First-principles data

At the PET-MAD-S 1.6 (machine-learned potential) level, a Zr dopant on a Th site in ThBiSe (P4/nmm) (1-in-8 replacement) shows a ΔE_sub of 1.74 eV.

According to MACE-MPA-0 (machine-learned potential), Al substituting for Ge in GeSi7 (R3) (1 in 4) has a ΔE_sub of 0.17 eV.

At the PBEsol level, a Sn dopant on an In site in ScZnInO4 (R3m) (1-in-4 replacement) (remark: doubtful) shows a ΔE_sub of 0.78 eV.

According to PBE, a Te dopant on a Sb site in In3As2Sb (I-4m2) (1-in-5 replacement) (remark: doubtful) has a ΔE_sub of -0.40 eV.

At the PBE level, a Cu dopant on a Zn site in Mg5ZnO6 (P2/m) (1-in-4 replacement) shows a ΔE_sub of 2.12 eV.

At the PBEsol level, an In dopant on an Ag site in B11 ZrAg (1-in-16 replacement) (remark: doubtful) shows a ΔE_sub of 0.09 eV.

At the r2SCAN level, an Au dopant on an Ag site in Ti2Ag (I4/mmm) (1-in-9 replacement) shows a ΔE_sub of -1.02 eV.

According to rev-vdW-DF2, a Bi dopant on a Sb site (site 2 of 2) in GST124 (GeSb2Te4) (R3m) (1-in-8 replacement) has a ΔE_sub of -0.20 eV.

According to SevenNet-l3i5 (machine-learned potential), an In dopant on a Zn site in Zn3Al2S6 (R3) (1-in-9 replacement) has a ΔE_sub of 0.88 eV.

According to r2SCAN, a N dopant on a H site in actinium dihydride (AcH2) (Fm-3m) (1-in-32 replacement) has a ΔE_sub of -1.12 eV.

According to SevenNet-0 (machine-learned potential), a N dopant on an O site in cadmium indate (CdIn2O4) (I41/amd) (1-in-16 replacement) has a ΔE_sub of 4.47 eV.

At the LDA level, a Si dopant on a N site (site 3 of 3) in Sc4AlN5 (R-3m) (1-in-20 replacement) (remark: doubtful: it includes the strain energy of another functional's geometry) shows a ΔE_sub of 7.76 eV.